Calculated properties

* MnFe2Al (P4/mmm): DFT-LDA electronic DOS in a window of about ±0.2 eV centered on the Fermi energy 0.982 states/eV per atom, mean Fermi velocity ⟨vF⟩ 2.808 10⁵ m/s, spin polarization near the Fermi level -4.83 %, G_VRH 58.62 GPa, E_Hill 160.3 GPa, elastic stiffness constant C11 226.6 GPa
* tetragonal GeTi8 (I4/mmm), at the lattice parameters of Ti8Sn: r2SCAN meta-GGA electronic DOS in a window of about ±0.2 eV centered on the Fermi energy 1.198 states/eV per atom
* β-diniobium carbide (P-31m), pressure: 6 GPa: AM05 electronic DOS in a window of about ±0.2 eV centered on the Fermi energy 0.438 states/eV per atom
* Co4AgRu5 (P4/mmm), on the lattice of Co4AgAl5: DFT (PBEsol) electronic DOS in a window of about ±0.2 eV centered on the Fermi energy 1.448 states/eV per atom, spin polarization near the Fermi level -42.01 %, elastic stiffness constant C11 244.4 GPa, elastic stiffness constant C12 269.2 GPa, elastic stiffness constant C13 349.9 GPa, elastic stiffness constant C33 262.5 GPa
* AgAu4PdSn2 (Pmm2): SG4 electronic DOS in a window of about ±0.2 eV centered on the Fermi energy 0.317 states/eV per atom
* Sc2Ag (I4/mmm), on the lattice of Ti2Ag: DFT (PBEsol) electronic DOS in a window of about ±0.2 eV centered on the Fermi energy 1.426 states/eV per atom, mean Fermi velocity ⟨vF⟩ 2.796 10⁵ m/s
* Al4MnPd5 (P4/mmm): r2SCAN meta-GGA (remark: not the ground state; doubtful) electronic DOS in a window of about ±0.2 eV centered on the Fermi energy 0.357 states/eV per atom
* Au2CuSn (Fm-3m), at 4 GPa: DFT-LDA electronic DOS in a window of about ±0.2 eV centered on the Fermi energy 0.269 states/eV per atom, mean Fermi velocity ⟨vF⟩ 9.090 10⁵ m/s
* tetragonal Ir3La2NiP4 (P-4m2), strained +3.6% in shear between [110] and [001]: HSE06 hybrid DFT (remark: doubtful: the cells may differ in a second way, such as a distortion that only some of them made, so their differences needn't come from the stated change) electronic DOS in a window of about ±0.2 eV centered on the Fermi energy 0.337 states/eV per atom
* tetragonal BaPRu2Si (I4mm), uniaxial strain ε = -2% along [001]: HSE06 hybrid DFT electronic DOS in a window of about ±0.2 eV centered on the Fermi energy 0.308 states/eV per atom, elastic strain energy 1.798 meV/atom, uniaxial stress σ (positive in tension) -1.450 GPa
* tetragonal Co3Mo (I4/mmm), at the lattice parameters of CrCo3: r2SCAN meta-GGA electronic DOS in a window of about ±0.2 eV centered on the Fermi energy 0.577 states/eV per atom, mean Fermi velocity ⟨vF⟩ 3.758 10⁵ m/s, spin polarization near the Fermi level -3.42 %, max. atomic spin moment ms 1.248 μ_B
* TiMo2NiSi4 (Pm): DFT (PBEsol) electronic DOS in a window of about ±0.2 eV centered on the Fermi energy 0.664 states/eV per atom
* orthorhombic Ag2Au (Immm): optB88-vdW electronic DOS in a window of about ±0.2 eV centered on the Fermi energy 0.259 states/eV per atom, mean Fermi velocity ⟨vF⟩ 12.21 10⁵ m/s
* WAlO4 (Cmmm): optB88-vdW electronic DOS in a window of about ±0.2 eV centered on the Fermi energy 0.197 states/eV per atom
* cubic Co2Sc (Fd-3m), without spin polarization: r2SCAN meta-GGA electronic DOS in a window of about ±0.2 eV centered on the Fermi energy 1.192 states/eV per atom
* PbSiGe6 (I-4), -2.25% biaxial strain in the (110) plane, other dimensions held: WC electronic DOS in a window of about ±0.2 eV centered on the Fermi energy 0.019 states/eV per atom
* Ta2MnRu3 (P4/mmm): DFT (PBEsol) electronic DOS in a window of about ±0.2 eV centered on the Fermi energy 0.524 states/eV per atom, spin polarization near the Fermi level 15.98 %, max. atomic spin moment ms 3.566 μ_B, MCA energy (positive for easy-axis anisotropy) 0.107 meV/atom, magnetocrystalline anisotropy constant K (K > 0 for an easy axis) 1.153 MJ/m³, orbital magnetic moment of the most magnetic element 0.027 μ_B
* Ti4Mo3 (Cm), +2% biaxial strain in the (010) plane: SOGGA electronic DOS in a window of about ±0.2 eV centered on the Fermi energy 1.226 states/eV per atom
* monoclinic AlCo2NiPt2 (C2/m), uniaxial strain ε = -1.5% along [001]: r2SCAN meta-GGA (remark: doubtful: the cells may be in different spin or electronic states, so their differences needn't come from the stated change) electronic DOS in a window of about ±0.2 eV centered on the Fermi energy 0.684 states/eV per atom, spin polarization near the Fermi level -49.58 %, max. atomic spin moment ms 1.833 μ_B
* D022 Pd3Ta (I4/mmm), (110) plane strained biaxially by +1%: DFT (PBEsol) electronic DOS in a window of about ±0.2 eV centered on the Fermi energy 0.359 states/eV per atom, mean Fermi velocity ⟨vF⟩ 5.250 10⁵ m/s, elastic strain energy 3.883 meV/atom, average in-plane stress (tensile positive) 4.293 GPa
* Heusler GaIr2Mn: PBEsol+SOC electronic DOS in a window of about ±0.2 eV centered on the Fermi energy 0.609 states/eV per atom, max. atomic spin moment ms 3.315 μ_B, maximum magnitude of the site-projected orbital moment 0.096 μ_B
* tetragonal Mg4NiSc5 (P4/mmm): HSE06 hybrid DFT electronic DOS in a window of about ±0.2 eV centered on the Fermi energy 0.571 states/eV per atom, G_VRH 29.65 GPa, E_Hill 75.57 GPa, elastic stiffness constant C11 113.5 GPa, elastic stiffness constant C12 15.83 GPa, elastic stiffness constant C13 46.03 GPa
* cubic BaO6RuSrTi (F-43m): HSE06 hybrid DFT electronic DOS in a window of about ±0.2 eV centered on the Fermi energy 0.174 states/eV per atom, spin polarization near the Fermi level -100 %, max. atomic spin moment ms 1.299 μ_B
* trigonal Bi2Lu3P (P-3m1), (0001) plane strained biaxially by -2.25%: r2SCAN meta-GGA electronic DOS in a window of about ±0.2 eV centered on the Fermi energy 0.211 states/eV per atom, elastic strain energy 10.85 meV/atom, average in-plane stress (tensile positive) -2.614 GPa